Within DFT-PBEsol, PdHf₃ in P4/mmm is found to have a density of states within about 0.4 eV of the Fermi level of 0.904 states/eV per atom and a highest zone-centre vibration of the computed cell of 159.5 cm⁻¹.
Within DFT-PBEsol, ordered Ta₀.₅Nb₂.₅Si in P-4m2 is found to have a density of states within about 0.4 eV of the Fermi level of 1.050 states/eV per atom, a highest zone-centre vibration of the computed cell of 271.2 cm⁻¹ and an energy of mixing from Nb3Si and Ta3Si in the Pm-3n structure of 0.319 meV/atom.
Within MS2, tungsten hemicarbide in I4/mcm is found to have a density of states within about 0.4 eV of the Fermi level of 0.505 states/eV per atom.
Sr2Ca2Ru4SiGe3 in I4mm was studied in DFT-PBEsol, where its density of states within about 0.4 eV of the Fermi level equals 0.455 states/eV per atom.
Within rMS-RPBEl, NbTa₄VC₆ in P3m1 is found to have a density of states within about 0.4 eV of the Fermi level of 0.358 states/eV per atom.
LaYPd2 in Pm was studied in hybrid DFT (HSE06), where its density of states within about 0.4 eV of the Fermi level equals 0.542 states/eV per atom.
Within r²SCAN+SOC, VTa₂N₃ in P-62c is found to have a density of states within about 0.4 eV of the Fermi level of 0.253 states/eV per atom.
PtMn₃As in P-4m2 was studied in rev-vdW-DF2, where its density of states within about 0.4 eV of the Fermi level equals 0.809 states/eV per atom and its largest spin moment on one atom equals 3.196 μB.